Formula & Space group & Theory & Remark & Formation energy [eV per atom] \\
\hline
NbW3Te8 & P-6m2, No. 187 & LDA & doubtful: it includes the strain energy of another functional's geometry & -0.13 \\
TaWMo2C4 & P-6m2, No. 187 & r2SCAN+rVV10 & doubtful: it includes the strain energy of another functional's geometry & -0.12 \\